Computed values

| crystal | symmetry | case | functional | remark | result |
|---|---|---|---|---|---|
| Ge7 Pb1 | Pmm2 | neutral Li interstitial ($\mathrm{Li_{i}}$), 32-atom cell, Pb-rich | DFT (LDA) | doubtful: it includes the strain energy of another functional's geometry | energy of formation -0.2 eV |
| Ge1 Mo1 Si1 | I4mm | - | DFT-PBE | - | V/N 14 Å³/atom |
| O5 Ta1 V1 | P2$_1$/m | (010) slab, 5.6 Å film | DFT-r2SCAN | - | electron affinity 4.9 eV |
| Al2 As2 Ga1 P1 | P3m1 | neutral P-on-Ga antisite defect (PGa), 24-atom cell, from the pure elements | optB88-vdW | doubtful: it includes the strain energy of another functional's geometry | energy of formation 2.4 eV |
| Ge2 S1 Se1 | Pmc2$_1$ | 2D slab, 1 layer | rev-vdW-DF2 | - | mean NN distance 2.468 Å; separation of the outermost nuclei along the surface normal 2.504 Å; a-axis length 3.832 Å; b 4.283 Å |
| Cd3SSe2 | P-3m1 | - | DFT-PBEsol | - | E$_f$ -0.5 eV/atom |
| delta-WN | P-6m2 | (11-20) surface, 8.5 Å film | DFT-PBE | doubtful: it includes the strain energy of another functional's geometry | surface energy γ 1.7 J m-2 |
| Nb1 Si8 Ta1 Ti2 | Pm | - | WC | - | calculated E$_g$ 0.0 eV |